| crystal | symmetry | case | method | remark | result |
|---|---|---|---|---|---|
| monoclinic HfZrO4 | Pc | Hf-site Sr, polar orthorhombic phase, Hf and Zr in alternate (001) planes, charge -2, atom: Hf with 7 O at 1.96 to 2.28 Å, 3.8 Å from the defect | r2SCAN meta-GGA | - | Bader charge of Hf (ground state) 2.62 e; change in the Bader charge of Hf (from the perfect crystal) -0.04 e |
| amorphous In-Ga-Zn oxide (In:Ga:Zn = 2:2:1) | - | Ga atom (neighbours O at 1.82, 1.82 and 1.91 Å; H at 1.54 Å; nearest metal In at 3.01 Å; 1.54 Å from the defect) at interstitial H (charge -1; as H on metal; nearest metals Ga at 1.5 Å, Ga at 2.5 Å, In at 2.6 Å, In at 3.0 Å and In at 3.1 Å) | LAK ΔSCF on r2SCAN geometries | not checked against measurements; a learned potential made the glass; usually not the lowest form at this charge; includes a lasting rearrangement of the glass; without the cell's charged background, about 0.2 eV higher per unit of positive charge | core-level Ga 2p binding-energy shift (relative to its element's mean in the defect-free film) -0.10 eV |
| CH3C(O)NC(ads) on Ru(0001) | - | - | rev-vdW-DF2 | - | shortest bond from adsorbate C to surface Ru 2.02 Å; shortest bond from adsorbate O to surface Ru 2.08 Å; longest C-N bond length within the adsorbate 1.34 Å; C-C bond length within the adsorbate 1.49 Å; longest C-H bond length within the adsorbate 1.10 Å; C-O bond length within the adsorbate 1.31 Å |
| SiO2 on Si(110) | - | Si atom (bonded to 4 Si at 2.36 to 2.64 Å; 2.1 Å from the defect's centre; 6.9 Å into the Si from the interface) at a Si vacancy (charge -2; 6.7 Å into the Si from the interface) in a stack | HSE06 ΔSCF | atoms' shifts narrowly missed their lab check; one small model of the interface; the frozen core made Si's shifts 12% too large in test molecules | core-level Si 2p binding-energy shift (relative to the same atom without the defect) -1.02 eV |
| gas-phase reaction Mo(NtBu)2H2 → Mo(NtBu)2H + H | - | - | r2SCAN-D4//PBE0-D3(BJ) | not checked against measurements | bond dissociation enthalpy at 298 K 300.0 kJ/mol |
| t-Hf0.5Zr0.5O2:Sr (P42/nmc) with 3.12% Sr on the cation sublattice and 1.56% charge-compensating V_O on the O sublattice | - | epitaxially strained to the (111) plane of the polar phase at +3% biaxial strain, in its own lowest-energy orientation, single Zr16Hf15SrO63 SQS | DFT (PBEsol) | not checked against measurements; the tetragonal cell is distorted, and is tetragonal only on average | theoretical band gap (counting any defect levels) 3.90 eV |
| cubic Al | Fm-3m | Al-site Sn at the (111) ISF, relative to the bulk site | RPBE on rescaled r2SCAN geometries (VASP) | not checked against measurements | site energy (1.2 Å from the fault's middle, in hexagonal stacking) -0.089 eV; site energy (3.5 Å from the fault's middle, in cubic stacking) -0.013 eV |
| bare Cu(111) | - | surface Cu atom (bonded to 9 Cu, and to Mg of the adsorbate; level with the adsorbate-free surface's top heavy atom; one of 3 alike) beside reacted MgCp2 (split into C5H5Mg (on Cu) and C5H5 (on Cu)), coverage 1.14 per nm² | r2SCAN on r2SCAN+rVV10 geometries | other products may be lower | Bader charge of Cu (ground state) -0.27 e; Bader charge of Cu (with the core hole, counting its charge) 0.21 e; range of the initial-state Cu 2p3/2 shifts over the like atoms (highest less lowest) 0.06 eV |
| Si-on-Hf substitutional defect near the amorphous HfO2/amorphous InGaZnO4 heterointerface | - | distance to interface 2 = 2.5 Å, in a-HfO2, O coordination number 6 | HSE06 hybrid DFT | one site in one model; this method missed its lab check | isotropic O-17 hyperfine coupling of the atom with the most spin (charge state +1) -86.8 MHz |
| tBuOH adsorbed on bare α-Al2O3(0001) | - | intact molecule, surface coverage 0.73 nm^-2 | rev-vdW-DF2//r2SCAN+rVV10 | - | adsorption energy (negative if bound) -1.69 eV |
| Ta2Se8I | I422 | r2SCAN structure | PBEsol + Boltzmann transport with a constant mean free path | the same calculation in r2SCAN missed its lab check; without dispersion, so weakly bound layers or chains may lie too far apart; the mean Hall coefficient's sign depends on the scattering that is assumed; may not be converged; so anisotropic that a polycrystal's value can lie far from the mean; numerically unsure, as it hardly conducts in one direction | ordinary weak-field Hall coefficient at 295 K (negative if electron-like) (field along a) 184 ×10⁻¹⁰ m³/C; ordinary weak-field Hall coefficient at 295 K (negative if electron-like) (field along c) 571 ×10⁻¹⁰ m³/C; ordinary weak-field Hall coefficient at 295 K (negative if electron-like) (averaged over directions) 313 ×10⁻¹⁰ m³/C |
| pseudomorphic Fe on Au(100) | - | - | RPBE | the same calculation in r2SCAN+rVV10 missed its lab check on wetting | energy per atom to add monolayer 1 from the unstrained bulk metal (negative if it wets) 1.08 eV; energy per atom to add monolayer 2 from the unstrained bulk metal -0.12 eV; energy per atom to add monolayer 3 from the unstrained bulk metal 0.00 eV; change in surface energy from the first monolayer, against the bulk metal 1.96 J/m²; binding energy per atom of the first monolayer against free atoms (positive if bound) 3.19 eV; energy per atom to bury the first monolayer under the substrate's top layer -0.90 eV |
| alpha-Ta2C | P-3m1 | at the r2SCAN equilibrium geometry | LAK | - | ballistic conductance per area (across the (0001) plane) 0.382 ×10¹⁵ S/m²; ballistic conductance per area (across the (10-10) plane) 0.344 ×10¹⁵ S/m²; ballistic conductance per area (across the (11-20) plane) 0.341 ×10¹⁵ S/m²; ballistic conductance per area (across the (10-11) plane) 0.360 ×10¹⁵ S/m² |
| second intermediate in the aqueous cleavage of the Si-N bond of SiF3-NHSiH3 (a cluster model of silicon nitride) by HF with H3O⁺ | - | 3 further explicit waters, etchant at 1 mol/L, its parts already together, associative path; at this point: adduct | ωB97M-V/SMD//B3LYP-D4 | - | Si-N Wiberg bond order (bond to the leaving group) 0.48; intrinsic atomic orbital charge on the central Si 2.07 e; intrinsic atomic orbital charge on the leaving N -0.96 e |
| non-crystalline InGaZnO4 with 6.9 surface OH groups per square nanometer | - | bis(ethylcyclopentadienyl)ruthenium adsorbed, in-plane cell area 1.16 nm², pressure of the gas 10 Pa | transition-state theory on rev-vdW-DF2//r2SCAN+rVV10 | not checked against measurements; crowded by its periodic images; one patch of a glass that a learned potential made; the slab has a lower form | log10 of the equilibrium fractional coverage by the intact molecule, ignoring reactions (250 °C) -4.5 |
| one Rh atom on a perfect, vacancy-free 1T-PtS2 ML sheet (freestanding) | - | - | rev-vdW-DF2 on r2SCAN+rVV10 geometries | not checked against measurements; may not be converged; a trap on the path costs more to leave | barrier to pass through the sheet from where it lands 2.09 eV |
| wurtzite GaN | P63mc | Cd on Ga's site | r2SCAN meta-GGA | - | Bader charge of the Cd atom (defect charge 0) 1.03 e; Bader charge of the Cd atom (defect charge -1) 0.99 e |
| hydroxylated α-cristobalite SiO2(101) with 4.9 single silanols per nm² | - | reaction O-Si(SiCl3)Cl2* + H → O-Si(SiCl3)Cl* + HCl (ligand's removal by a hydrogen atom; following O-H* + Si2Cl6 → O-Si(SiCl3)Cl2* + HCl; the grafted Si is bonded to one O of the surface; SiCl3 = trichlorosilyl), A = 1.63 nm² per surface cell | r2SCAN+rVV10 | not checked against measurements | adsorption energy before reaction (negative if bound) -0.04 eV; reaction energy (from the separated reactants to the separated products) 0.23 eV; reaction energy (from the separated reactants to the adsorbed products, before desorption) -0.13 eV; desorption energy of the gaseous product 0.36 eV |
| AlN | P63mc | recoiling N atom, wurtzite structure, bonded to 4 Al, 192-atom cell at 0 K, kicked about 3° off [10-10], 59° from pointing at a bonded neighbour, on a line that passes 0.5 Å from the Al atom 3.6 Å ahead | r2SCAN molecular dynamics | not checked against measurements | threshold displacement energy (for any lasting damage) 15.0 eV; threshold displacement energy (for a Frenkel pair, not necessarily of the struck atom) 15.0 eV |
| c-Si | - | interstitial Ta | HSE06 hybrid DFT | a lower state may be missing; a charge may not be stable; this method missed its lab check on levels | zero phonon line (electron capture at charge +1) 0.59 eV; relaxation energy (electron capture at charge +1) 0.12 eV; mean phonon energy (electron capture at charge +1) 32 meV; lower bound on the Huang Rhys factor (electron capture at charge +1) 3.8; classical barrier to nonradiative capture (electron capture at charge +1) 0.45 eV; emission peak if radiative (electron capture at charge +1) 0.47 eV |
| aqueous-phase reaction in which peroxyacetic acid oxidizes the Ge-Ge bond of the germanium model cluster Ge(OH)3-GeH3 | - | multistep oxidation in 1 M etchant with 3 extra explicit solvent waters | r2SCAN-D4/SMD//B3LYP-D4 | this method missed its lab check; the change with temperature is unreliable; ωB97M-V's barriers for Ge and SiGe are far above those from measured etch rates | log10 of the Eyring rate per bond in s⁻¹ (80 °C, 1 mol/L of etchant) 1.4 |
| HgPt2Se3 | P-3m1 | r2SCAN structure | LAK + Boltzmann transport with a constant mean free path | not checked against measurements | transverse orbital magnetoresistance Δρ/ρ (averaged over three axes, with field times mean free path at 100 T nm) 11 %; transverse orbital magnetoresistance Δρ/ρ (averaged over three axes, with field times mean free path at 1000 T nm) 320 %; longitudinal orbital magnetoresistance Δρ/ρ (averaged over three axes, with field times mean free path at 100 T nm) 3.9 %; longitudinal orbital magnetoresistance Δρ/ρ (averaged over three axes, with field times mean free path at 1000 T nm) 34 % |
| Al(N(CH3)2)2(acac) adsorbed on Al/Ir-terminated IrAl(110) | - | acac: acetylacetonate | detailed balance with unit sticking on optB88-vdW//rev-vdW-DF2 | the same calculation in rev-vdW-DF2 missed its lab check on binding energies | log10 of the desorption rate constant in s⁻¹ (200 °C) -4.6; log10 of the desorption rate constant in s⁻¹ (300 °C) 0.3; log10 of the desorption rate constant in s⁻¹ (400 °C) 3.6 |
| tetragonal (P42/nmc) HfO2:Sc,H with Sc at a cation-site fraction of 3.12% and H at an anion-site fraction of 1.56% | - | relaxed lattice parameters and positions (zero stress), one Hf31ScO63H SQS, no configurational averaging | r2SCAN+rVV10 | - | mean Bader charge of Sc 2.11 e; mean Bader charge of Hf 2.74 e; mean Bader charge of O -1.37 e; mean Bader charge of H -0.64 e |
| amorphous In-Ga-O with In:Ga = 1:2 | - | Ga atom (neighbours O at 1.80, 1.86, 1.87 and 1.87 Å; nearest metal Ga at 3.13 Å; 4.53 Å from the defect) at an O vacancy (charge +1; the missing O was bonded to 3 Ga; nearest metals Ga at 1.8 Å, Ga at 2.3 Å, Ga at 2.7 Å, Ga at 2.9 Å and Ga at 3.0 Å) | r2SCAN meta-GGA | not checked against measurements; a learned potential made the glass; it may ionize in a larger cell; this method's Ga and In couplings were 30 to 70% too small in two measured radicals; the isotropic part lacks core polarization; this form is never the stable one in HSE06 | isotropic ⁶⁹Ga hyperfine coupling 120 MHz; principal ⁶⁹Ga hyperfine value (smallest in size) 117 MHz; principal ⁶⁹Ga hyperfine value (middle in size) 118 MHz; principal ⁶⁹Ga hyperfine value (largest in size) 126 MHz |
| SiHF2* → SiF2* + H* on the Si/Ti-terminated C54-TiSi2(131) surface (lattice parameters a < b < c) | - | - | harmonic transition-state theory on rev-vdW-DF2 | this method missed its lab check on barriers | log10 of the forward rate constant in s⁻¹ (200 °C) 7.8; log10 of the forward rate constant in s⁻¹ (300 °C) 8.8; log10 of the forward rate constant in s⁻¹ (400 °C) 9.5; log10 of the backward rate constant in s⁻¹ (300 °C, per site at unit coverages) 9.4 |
| rutile TiO2 with 1 Al for Ti and 1 F for O in 8 formula units | - | lowest arrangement found, (001) film at -2% biaxial strain, space group Cm | r2SCAN+rVV10 | not checked against measurements | mean bond length of Al 1.889 Å; shortest bond of Al 1.882 Å; effective coordination number of Al 6; largest displacement of Al from its ideal site 0.03 Å; mean bond length of Ti 1.931 Å; shortest bond of Ti 1.798 Å |
| gas-phase reaction AlH3(OH2) → AlH3 + H2O | - | - | ωB97M-V//PBE0-D3(BJ) | this method missed its lab check | bond dissociation enthalpy at 298 K 76.9 kJ/mol; Gibbs energy of reaction at 298 K and 1 bar 43 kJ/mol; Gibbs energy of reaction at 500 K and 1 bar 19 kJ/mol; Gibbs energy of reaction at 700 K and 1 bar -3 kJ/mol |
| amorphous indium zinc oxide (In:Zn = 1:3 in atomic ratio) with interstitial oxygen | - | at a site where it rests at charge 0 as a peroxide ion, with O bonded to Zn at 2.00 Å, Zn at 2.08 Å, Zn at 2.22 Å, and O bonded to Zn at 2.04 Å, In at 2.13 Å, Zn at 2.13 Å | HSE06 (relaxed in HSE06) | a learned potential made the glass; not checked against measurements, and a related check on crystals missed; the RPA puts such levels lower in energy; one site in one model | transition level below conduction band (0/-2) 0.59 eV |
| non-crystalline HfO2 with 6.7 surface OH groups per square nanometer | - | reaction O-H* + Hf(NMe2)4 → O-Hf(NMe2)3* + HNMe2 (Hf(NMe2)4 = tetrakis(dimethylamido)hafnium) at a full inhibitor layer of aniline (bound by aniline + OH* → C6H6N* + H2O; 4.2 per nm²), A = 1.19 nm² per cell | r2SCAN+rVV10 | not checked against measurements; a surface atom is drawn up, over an unknown barrier; one patch of a glass that a learned potential made | reaction energy (from the separated reactants to the adsorbed products) 0.01 eV; reaction energy (from the separated reactants to the separated products) 0.46 eV |
| interstitial hydrogen in amorphous indium gallium zinc oxide (In:Ga:Zn = 3:2:1) | - | 174-atom model no. 3 | HISS + transition-state theory with r2SCAN prefactors | a learned potential made the glass; the activation energy is too high, to judge by measurements | log10 of the defect's diffusivity in cm²/s (charge +1, at 100 °C) -21.2; log10 of the defect's diffusivity in cm²/s (charge +1, at 200 °C) -16.8; log10 of the defect's diffusivity in cm²/s (charge +1, at 300 °C) -13.9; log10 of the defect's diffusivity in cm²/s (charge +1, at 400 °C) -11.9 |
| reaction Rh(cod)(Cp)* → Rh(cod)* + (Cp)* on Rh(111) precovered with 5.1 O per nm² | - | 1.57 nm² cell, cod: 1,5-cyclooctadiene | rev-vdW-DF2 | this method missed its lab check on clean surfaces' barriers; the saddle is mainly another motion than the bond's breaking | activation barrier from the adsorbed reactant 0.51 eV |